* trigonal Sn$_{3}$Pb$_{5}$Si$_{4}$ (P3m1, No. 156): GGA-PBEsol DOS within ~0.4 eV of E$_{F}$ 0.443 states/eV per atom
* orthorhombic MnFe$_{7}$B$_{4}$ (Cmm2, No. 35), (001) biaxial strain, ε = +1.2%: GGA-PBEsol DOS within ~0.4 eV of E$_{F}$ 0.914 states/eV per atom, spin polarisation near the Fermi level -1.77 %, largest atomic spin magnetic moment 1.779 μ_B, elastic strain energy 3.542 meV per atom, mean biaxial stress (tension positive) 5.635 GPa
* orthorhombic NbW$_{2}$MoSe$_{8}$ (Pmm2, No. 25), (010) biaxial strain, ε = -0.75%: GGA-PBE (remark: doubtful: the average over energy may be far from the value at the Fermi level itself, and can even change the other way) DOS within ~0.4 eV of E$_{F}$ 0.257 states/eV per atom
* orthorhombic Hf$_{3}$W$_{5}$N$_{8}$ (Pmm2, No. 25): r²SCAN+SOC DOS within ~0.4 eV of E$_{F}$ 0.247 states/eV per atom
* TaVSi4 (P2), +2% biaxial strain in the (100) plane, other dimensions held: GGA-PBE DOS within ~0.4 eV of E$_{F}$ 0.397 states/eV per atom
* Ti2NbVO8 (Cmm2), at 6 GPa: r²SCAN DOS within ~0.4 eV of E$_{F}$ 0.313 states/eV per atom, spin polarisation near the Fermi level 84.95 %, largest atomic spin magnetic moment 1.551 μ_B
* magnetite (Fe3O4) (Fd-3m), +2% uniaxial strain along [001]: DFT-LDA DOS within ~0.4 eV of E$_{F}$ 0.535 states/eV per atom, spin polarisation near the Fermi level -60.29 %, largest atomic spin magnetic moment 3.419 μ_B [expt.: unstrained Fe3O4 (Fd-3m): ordered moment 4 μB (powder, for Fe, 298 K, A (tetrahedral) site, room temperature uncertain)]
* orthorhombic Sc$_{2}$Pt$_{3}$Si$_{2}$ (Pbam, No. 55), (010) in-plane biaxial strain of +2.25%, no out-of-plane cell relaxation: GGA-PBE DOS within ~0.4 eV of E$_{F}$ 0.276 states/eV per atom, elastic strain energy 18.08 meV per atom, mean biaxial stress (tension positive) 7.470 GPa
* monoclinic CoPtNi$_{6}$Si$_{8}$ (Pm, No. 6): GGA-PBEsol DOS within ~0.4 eV of E$_{F}$ 0.279 states/eV per atom
* tetragonal Sb$_{2}$Sr$_{2}$CdFe$_{2}$O$_{8}$ (I4/mmm, No. 139): r²SCAN+rVV10 (remark: doubtful: the average over energy may be far from the value at the Fermi level itself, and can even change the other way) DOS within ~0.4 eV of E$_{F}$ 0.276 states/eV per atom, spin polarisation near the Fermi level -49.59 %
* cubic Ge$_{3}$Sb$_{4}$ (Fd$\bar{3}$m, No. 227): GGA-PBE DOS within ~0.4 eV of E$_{F}$ 0.688 states/eV per atom, C11 48.30 GPa, C12 45.22 GPa, C44 -3.05 GPa
* Sn4S3Te5 (Pm), on the lattice of W4S3Te5: r²SCAN DOS within ~0.4 eV of E$_{F}$ 0.355 states/eV per atom